Q: What does RPBE//rev-vdW-DF2 give for an overlayer of H atoms on HfSi(210) (Si termination, b < c < a) (1.07 nm² cell) (remark: not checked against measurements)?
A: The E_f per adsorbate at 0.9 nm⁻² (average, referenced to H2(g)) is -0.07 eV, the E_f per adsorbate at 3.7 nm⁻² (average, referenced to H2(g)) is -0.06 eV, the E_f per adsorbate at 5.6 nm⁻² (average, referenced to H2(g)) is -0.06 eV, the E_f per adsorbate at 7.5 nm⁻² (average, referenced to H2(g)) is -0.04 eV, the E_f per adsorbate at 13.1 nm⁻² (average, referenced to H2(g)) is -0.01 eV and the E_f per adsorbate at 15.0 nm⁻² (average, referenced to H2(g)) is -0.01 eV.